Calculated properties

Compound, System, Theory, Remark, Result
neutral Si atom interacting with a neutral Rb atom in vacuum, "pair energy minus the sum of the isolated-atom energies, lowest state found", scalar-relativistic LDA, not checked against measurements, V(r = 0.2 Å) 9728.8 eV; V(r = 0.25 Å) 6021.7 eV; V(r = 0.3 Å) 3915.1 eV; V(r = 0.35 Å) 2677.0 eV; V(r = 0.4 Å) 1916.4 eV; V(r = 0.45 Å) 1420.2 eV
monoclinic gallium oxide, "point defect Ni_i, using elemental reference phases for the atomic chemical potentials", rev-vdW-DF2 with HSE06 band edges, a lower state may be missing; not checked against measurements, defect formation energy at mid-gap 2.23 eV; equilibrium charge state for a mid-gap Fermi level 1 e
aqueous-phase oxidation of the silicon–hydrogen bond in Si(OH)F2-H by peroxyacetic acid, "microsolvated by 3 additional H2O, c(etchant) = 1 mol/L, oxidation in multiple steps", r2SCAN-D4/SMD//B3LYP-D4, this method missed its lab check; the change with temperature is unreliable, common logarithm of the transition-state theory (TST) rate per bond per second in 1 molar etchant at 80 °C 4.3
amorphous Al2O3 surface bearing 7.2 OH groups per nm², "reaction [C5H7O2]* + Mo(CO)6 → [C5H7O2]Mo(CO)5* + CO at a full inhibitor layer of acetylacetone (enol) (bound by Hacac + OH* → C5H7O2* + H2O; 3.6 per nm²), less one molecule per cell,, cell footprint 1.11 nm²", rev-vdW-DF2//r2SCAN+rVV10, not checked against measurements; one patch of a glass that a learned potential made; the slab has a lower form, "ETS relative to the separated reactants 0.87 eV; activation barrier relative to the adsorbed state 1.25 eV; reaction energy to the adsorbed products, relative to the separated reactants 0.40 eV; reaction energy including product desorption, relative to the separated reactants 0.48 eV"
"methylated a-SiO2 slab modeling SiOCH, bearing 2.8 Si-CH3 groups and 1.4 OH groups per nm²", "bis(2,4-dimethylpentadienyl)ruthenium adsorbed on a full inhibitor layer of (dimethylamino)trimethylsilane (bound by SiMe3(NMe2) + H* → SiC3H9* + C2H7N; 0.7 per nm²), cell footprint 1.45 nm²", optB88-vdW//r2SCAN+rVV10, not checked against measurements; one patch of a glass that a learned potential made; the slab may have a lower form, "adsorption energy of the intact molecule, negative when bound -0.90 eV"
polar tetragonal (P4mm) PbTiO3(001) slab between the (001) faces of two short-circuited platinum electrodes, "17 cation planes thick, ending in PbO, at -1% biaxial strain, fcc Pt strained to fit the film, abrupt single-domain model, planes counted from the interface that the polarization points away from", r2SCAN+rVV10, not checked against measurements, out-of-plane component of the cation–anion relative polar displacement for cation layer 13 0.51 Å; out-of-plane component of the cation–anion relative polar displacement for cation layer 14 0.38 Å; out-of-plane component of the cation–anion relative polar displacement for cation layer 15 0.53 Å; out-of-plane component of the cation–anion relative polar displacement for cation layer 16 0.39 Å; out-of-plane component of the cation–anion relative polar displacement for cation layer 17 0.55 Å
the reaction CH* → C* + H* on Ni/Si-terminated NiSi(111), -, rev-vdW-DF2, this method missed its lab check, reaction barrier measured from the adsorbed reactant 1.76 eV
melt-quenched amorphous InGaZnO4 (quench rate 270 K/ps), "Zn atom (bonded to 4 O; 2.57 Å from the defect) at interstitial H (charge +1; as a hydroxyl; nearest metals Zn at 2.4 Å, Zn at 2.5 Å, Zn at 2.6 Å, Ga at 2.6 Å and In at 2.6 Å)", DFT (r2SCAN), "not checked against measurements; a learned potential made the glass; without the cell's charged background, about 0.2 eV higher per unit of positive charge; with the core hole its sign may differ", initial-state Zn 1s core-level shift (CLS) from the mean Zn binding energy in the defect-free film -0.23 eV; change in the atom's initial-state Zn 1s binding energy on introducing the defect -0.16 eV